Calculated properties

Within r²SCAN+rVV10, wurtzite AlN with Li on 4.17% of the cation sites and Ti on 8.33% of the cation sites (stress-free, one quasi-random Al42Ti4Li2N48 cell) is found to have a cell volume normalized per cation site of 21.08 Å3, an axial ratio c/a of 1.590 and a mean wurtzite u value of 0.3832.